## Sc2As [P4/nmm], (001) surface, 7.4 Å film
r²SCAN+D3(BJ)-ATM results
work function: 2.36 eV

## CaPd4Sn2 [I4/mcm], (101) surface, 11.6 Å film
optPBE-vdW results
work function: 4.31 eV